First-principles data

| crystal | symmetry | system | theory | result |
|---|---|---|---|---|
| 4H-SiC | P63mc | interstitial Ru, 4H polytype, charge +1, spin 1/2, about Cs symmetry, nucleus: C with 4 Si at 1.84 to 2.02 Å and 1 Ru at 2.21 Å, 2.21 Å from the atom with the most spin | PBEsol on HSE06 geometries | isotropic HFCC for ¹³C 8.27 MHz; b(¹³C) (where A∥ = a + 2b) 3.09 MHz; atomic spin population (Voronoi partitioning) 0.033 electrons |
| cubic diamond (C) | - | yttrium substitutional (YC), charge 0, spin 1/2, about Cs symmetry, nucleus: C with 4 C at 1.51 to 1.56 Å, 2.19 Å from the atom with the most spin, mean of 2 alike | hybrid DFT (HSE06) | isotropic HFCC for ¹³C 29.0 MHz; b(¹³C) (where A∥ = a + 2b) 2.96 MHz; atomic spin population (Voronoi partitioning) 0.025 electrons; s-orbital spin population in the atom's PAW sphere 0.004 electrons; site-projected net spin of p character (PAW sphere) 0.013 electrons |